At the PBEsol level, Eu substituting for K in K2MgH4 (space group I4/mmm) (under +3.6% of biaxial strain in the (001) plane, 1 in 18) shows an a-axis length of 4.135 Å, a c of 13.15 Å, an avg. dopant–NN distance (9 neighbors) of 2.535 Å and a volumetric strain based on volume per atom of -0.199 %.

According to PBE+D3(BJ), rhombohedral AlGaO3 (space group No. 160) has an a-axis length of 3.018 Å, a c of 19.73 Å, a density of 4.631 g/cm^3, a ⟨dNN⟩ of 1.858 Å and an average interlayer spacing of 6.577 Å.

According to PBEsol, trigonal N2TiW (space group No. 164) has an a-axis length of 2.829 Å, a c of 5.592 Å, a density of 11.13 g/cm^3, a ⟨dNN⟩ of 2.137 Å and a separation of the closest pair of atoms of 2.125 Å.

According to r2SCAN, Sn_In in roquesite (CuInS2) (substitution level 1/8) has an a-axis length of 5.537 Å, a c of 11.17 Å, an avg. dopant–NN distance (4 neighbors) of 2.598 Å and a volumetric strain based on volume per atom of 0.903 %.